At the r2SCAN meta-GGA level, Tl$_{3}$(HSeO$_{4}$)(SeO$_{4}$) in Cm shows a hull distance of 5 meV atom⁻¹, a cohesive energy per atom of 3.48 eV per atom, a mass density of 6.35 g/cc and a ΔE$_{f}$ with SOC of -0.841 eV per atom.